Simulation summary

TmLuS2Br2 (Pmm2) by r2SCAN+rVV10 -> volume per atom 27.7 Å³ per atom
Fr4CmO4 (C2/m) by r2SCAN+rVV10 -> volume per atom 25.8 Å³ per atom
ZnGaCr4Se8 (F-43m) by r²SCAN -> volume per atom 21.3 Å³ per atom
ordered Hf0.2Ti0.8Zn (P4/mmm) by r²SCAN -> volume per atom 15.7 Å³ per atom
K3Ag2PdBr9 (P-3m1) by r2SCAN+rVV10 -> volume per atom 29.2 Å³ per atom
CaY12Co6 (Im-3) by r²SCAN -> volume per atom 25.8 Å³ per atom
Cs2PdPt3O6 (R-3m) by r²SCAN -> volume per atom 18.3 Å³ per atom
MgVRh2 (Fm-3m) by r²SCAN -> volume per atom 14.1 Å³ per atom
Mg5In (Amm2) by r²SCAN -> volume per atom 22.6 Å³ per atom
Pd4Cu3Ag2 (C2/m) by r²SCAN -> volume per atom 14.3 Å³ per atom
MoCr3Ga2C2 (P3m1) by r²SCAN -> volume per atom 12.3 Å³ per atom
Pt3Ge4 (R-3m) by r²SCAN -> volume per atom 17.6 Å³ per atom
ScCuSn (P-62m) by r²SCAN -> volume per atom 18.9 Å³ per atom
β-ZnB4O7 by r²SCAN -> volume per atom 7.5 Å³ per atom
Ba2Ir4GaGe4 (Cmcm) by r²SCAN -> volume per atom 20.5 Å³ per atom
TiAuZn (P-62m) by r²SCAN -> volume per atom 16.1 Å³ per atom